1. Ta₂TiGe₆(001) slab (C222), film 6.7 angstroms in thickness: HSE06 work function φ 4.39 eV